Q: What does r²SCAN give for intermetallic NbCrCo<sub>2</sub> (space group F-43m)?
A: The cell volume per atom is 13 A^3/atom.

Q: What does r²SCAN give for the silver zirconium oxide AgZrO<sub>3</sub> (space group P2<sub>1</sub>)?
A: The E<sub>hull</sub> (compound itself excluded from the hull) is 31 meV per atom.

Q: What does r²SCAN+rVV10 give for Y<sub>6</sub>CN<sub>2</sub> (space group C2/m)?
A: The computed electronic band gap is 0.0 eV.

Task: estimate the HSE result for Ag<sub>3</sub>(SeO<sub>4</sub>)F (space group P-43m).
Answer: computed electronic band gap 2.0 eV